Simulation summary

- bare MgO(100) surface, Cl atom (bonded to Si, and to Mg of the surface; Cl-Si 2.27 Å, Cl-surface Mg 2.55 Å; one of 2 alike) of intact adsorbed Si2Cl6, coverage 0.71 per nm²: r2SCAN ΔSCF on r2SCAN+rVV10 geometries (remark: not checked against measurements; a bond of the surface opens) Cl 2p3/2 core-level shift (CLS) from the line of Cl bound to Si in gas-phase Si2Cl6 -3.12 eV, initial-state contribution to the Cl 2p3/2 core-level shift relative to Cl bonded to Si in gas-phase Si2Cl6 -1.95 eV, final-state term of ΔBE(Cl 2p3/2) vs. gas-phase Si2Cl6 (reference Cl bonded to Si) -1.17 eV
- the reaction Sc(MeCp)3(g) + 3 Al(C2H5)3(g) → Al3Sc(s) + 3 cyclo[C(CH2)CHCHCHCH](g) + 9 C2H4(g) + 6 H2(g): r2SCAN+rVV10//rev-vdW-DF2 (remark: this method missed its lab check, putting depositions too far uphill) electronic energy of reaction 15.01 eV, free energy change of the reaction at 200 °C, 1 bar of each gas 4.49 eV, free energy change of the reaction at 300 °C, 1 bar of each gas 2.66 eV, free energy change of the reaction at 400 °C, 1 bar of each gas 0.85 eV
- amorphous phase of In-Ga-Zn-O with 1:3:6 cation stoichiometry, O atom (bonded to 3 Zn; 3.06 Å from the defect) at interstitial H (charge -1; as H on metal; nearest metals Zn at 1.7 Å, In at 1.9 Å, Zn at 2.8 Å, Zn at 2.9 Å and Zn at 3.2 Å): LAK on r2SCAN geometries (remark: such values missed their lab check; a learned potential made the glass; usually not the lowest form at this charge) ¹⁷O quadrupole coupling constant (C_Q) 4.28 MHz
- brookite TiO2 with 1 Al for Ti and 1 P for Ti in 16 formula units, lowest arrangement found, stress-free, space group P1: r2SCAN+rVV10 (remark: not checked against measurements; the brookite cell's phonons weren't tested) average Ti bond length 1.939 Å, effective coordination number of Ti 5.7, average Al bond length 1.902 Å, effective coordination number of Al 5.9, average P bond length 1.725 Å, effective coordination number of P 5.9
- amorphous phase of In-Ga-Zn-O with 1:1:4 cation stoichiometry, O atom (bonded to 1 Ga and 3 Zn; 3.25 Å from the defect) at an O vacancy holding one H (charge +1; as H on metal; the missing O was bonded to 1 In, 1 Ga and 2 Zn; nearest metals Ga at 1.9 Å, Zn at 2.0 Å, In at 2.5 Å, Zn at 2.6 Å and Zn at 3.3 Å): r²SCAN (remark: not checked against measurements; a learned potential made the glass; without the cell's charged background, about 0.2 eV higher per unit of positive charge; with the core hole its sign may differ) initial-state O 1s binding energy relative to the average for oxygen in the defect-free film 0.56 eV, O 1s binding energy shift in the initial-state approximation, relative to the same atom without the defect 0.08 eV
- alpha-quartz silicon(IV) oxide, Fe incorporated on the Si sublattice (FeSi), charge +1, spin 3/2, about C2 symmetry, nucleus: O with 2 Si at 1.60 to 1.63 Å, 4.22 Å from the atom with the most spin, mean of 2 alike, the lower in isotropic coupling's size of 2 such: PBEsol on HSE06 geometries isotropic hyperfine parameter a for ¹⁷O -0.70 MHz, anisotropic ¹⁷O hyperfine coupling constant b (A∥ = a + 2b) -0.66 MHz, nuclear quadrupole coupling constant of ¹⁷O -4.98 MHz, N↑ − N↓ in the atom's Voronoi cell 0.009 electrons
- a free-standing (110) film of 8 cation layers cut from monoclinic (P21/c) Hf0.5Zr0.5O2, Hf and Zr in alternate planes, with 4 H2O taken up on each face per 38 Å² cell: r2SCAN+rVV10 (remark: not checked against measurements; some molecules are loosely bound and turn easily; sensitive to the arrangement of H) cation Bader charge averaged over cation layer 7 (layer 1 at the face with the higher vacuum level) 2.67 e, cation Bader charge averaged over cation layer 8 (layer 1 at the face with the higher vacuum level) 2.68 e
- PbTiO3 perovskite, (001) film at -3% biaxial strain, space group P4mm, pseudocubic axes a ≤ b: LDA (remark: not checked against measurements; functionals give different forms of the perovskite cell) unit-cell dimension a 3.805 Å, unit cell parameter b 3.805 Å, length of lattice vector c 4.202 Å, V per formula unit 60.85 Å3, mean metal–anion–metal bridging angle between octahedra 165.5 °
- InGaZnO4 in a low-density amorphous state at 5.24 g/cm³, Zn atom (bonded to 4 O; to 3 O without the defect; 2.79 Å from the defect) at interstitial H (charge -1; as a hydroxyl; nearest metals Ga at 2.5 Å, In at 2.6 Å, Zn at 2.8 Å, In at 3.0 Å and In at 3.1 Å): LAK on r2SCAN geometries (remark: such values missed their lab check; a learned potential made the glass; metals trap two of the electrons, and in HSE06 such forms are almost never as stable as charge +1) zinc-67 quadrupolar coupling C_Q 47.3 MHz
- O3 adsorbed on bare Cu(100), coverage 0.99 per nm², intact: r2SCAN+rVV10 (remark: this method missed its lab check; at best metastable, as a reacted form is lower in r2SCAN+rVV10) energy of adsorption, negative when adsorption is favorable -3.70 eV
- tetragonal (P42/nmc) Hf0.5Zr0.5O2 with Eu on 18.8% of the cation sites and compensating vacancies on 4.69% of the O sites, stress-free, one quasi-random Hf13Zr13Eu6O61 cell: r2SCAN+rVV10 (remark: the tetragonal cell is distorted, and is tetragonal only on average; nearer to cubic than to tetragonal) effective coordination number of O 3.5, average bond length of O 2.171 Å
- V_O defect in amorphous In-Ga-Zn oxide, In/Ga/Zn = 2/3/1, 174-atom sample no. 6: DD-PBE0 + transition-state theory with r2SCAN prefactors (remark: a learned potential made the glass; not checked against measurements; a lower path may be missing) log10 of the defect diffusion coefficient in cm²/s for charge state +2 at 100 °C -24.3, log10 of the defect diffusion coefficient in cm²/s for charge state +2 at 200 °C -19.5, log10 of the defect diffusion coefficient in cm²/s for charge state +2 at 300 °C -16.4, log10 of the defect diffusion coefficient in cm²/s for charge state +2 at 400 °C -14.1
- K3Au5Tl (Imma, No. 74), r2SCAN structure, axes a < c < b: LAK ballistic conductance per unit area across the (111) plane 0.222 ×10¹⁵ S/m²
- beta-Ga2O3 (C2/m), As on O's site, charge 0, spin 1/2, on the O site with 3 Ga at a mean 1.91 Å, about Cs symmetry, nucleus: As with 3 Ga at 2.26 to 2.34 Å, part of the defect and with the most spin: HSE06 (remark: this charge is never the stable one; the isotropic part lacks core polarization; in a test radical the isotropic part was over 25% off the all-electron value) ⁷⁵As principal hyperfine coupling constant of smallest magnitude 42.0 MHz, arsenic-75 hyperfine tensor eigenvalue with the middle absolute value 42.3 MHz, ⁷⁵As A-tensor principal value A3 (ordered by increasing magnitude) 732 MHz
- aqueous [MnCl4]²⁻ ion, tetrahedral, sextet: ωB97M-V/SMD//B3LYP-D4 with no outer waters Wiberg index for the manganese–chlorine bond 0.31
- 4H-carborundum, complex formed by a N interstitial defect and P incorporated on the C sublattice (N_i–P_C), in its lowest form at each charge: r²SCAN (remark: not checked against measurements) relaxation volume ΔV_rel of the 0 charge state 21.8 Å3, rate of change of formation energy with (001) in-plane biaxial tensile strain at charge 0 -667 meV/%, lowest slope of formation energy vs. tensile strain among defect orientations, uniaxial stress along [100], charge 0 -350 meV/%, strain sensitivity of the defect formation energy under [100] uniaxial tensile stress, signed maximum over orientations (q = 0) -146 meV/%
- tantalum heminitride (P-31m, No. 162), bound O–vacancy pair, with the vacancy on the Ta site,, O next to 5 Ta and 2 N: RPBE on rescaled r2SCAN geometries (remark: not checked against measurements) Eb of interstitial O to the vacancy (no ZPE, Eb > 0 for attraction) 1.53 eV, vacancy trap binding energy for the oxygen interstitial (attraction positive, r2SCAN ZPVE included) 1.52 eV
- GaAl7N8 (Cm), Cd on Ga's site, an ordered alloy: DD-RSH-CAM (remark: a lower state may be missing; a further charge may be stable; this method missed its lab check) maximum stable charge state, q_max 1 e, lower limit of the stable charge states -1 e
- single molybdenum atom on the (100) face of tantalum: PBEsol (remark: the same calculation in r2SCAN+rVV10 missed its lab check on metal adatoms) atomic adsorption energy with respect to the isolated atom (negative means binding) -6.859 eV
- the first transition state in the aqueous cleavage of the Si-N bond of Si(NH2)3-N(SiH3)2 (a cluster model of silicon nitride) by acid hydrolysis with H3O⁺, 3 further explicit waters, etchant at 1 mol/L, associative path; at this point: Si-O forms: B3LYP-D4/C-PCM interatomic distance r(Si-N) for the bond to the departing group 1.718 Å, imaginary-mode frequency νi (magnitude) 49 1/cm, incipient Si–O bond length 2.684 Å, angle between the incoming and leaving groups at the reaction center 85 °
- post-reaction complex of the ligand exchange Rh(CH2CHCH2)3 + SiCl4 → Rh(CH2CHCH2)2Cl + SiCl3CH2CHCH2 in the gas phase, singlet: PBE0-D3(BJ)//ωB97X-D3(BJ) (remark: not checked against measurements) ΔH_298 with respect to the isolated reactants -34.4 kJ/mol
- gaseous Si(O)MeCl, name: chloro(methyl)oxosilicon: ωB97M-V without VV10//ωB97X-D3(BJ) (remark: not checked against measurements) average static electronic dipole polarizability 7.96 Å3
- the gas-phase ligand exchange Cu(P(CH3)3)(acac) + AlH3 → CuH(P(CH3)3) + AlH2(acac), acac: acetylacetonate: ωB97M-V//ωB97X-D3(BJ) (remark: not checked against measurements) H(TS) − ΣH(isolated starting reactants) at 298 K for step 2 of 2 on the singlet path -159.9 kJ/mol
- neutral Al atom interacting with a neutral Cr atom in vacuum, lowest electronic state found, relative to the separate atoms: scalar-relativistic r2SCAN (remark: not checked against measurements) energy relative to the separated atoms at R = 0.15 Å 10731.9 eV, energy relative to the separated atoms at R = 0.2 Å 6127.5 eV, energy relative to the separated atoms at R = 0.25 Å 3879.2 eV, energy relative to the separated atoms at R = 0.3 Å 2640.4 eV, energy relative to the separated atoms at R = 0.35 Å 1793.7 eV, energy relative to the separated atoms at R = 0.4 Å 1247.2 eV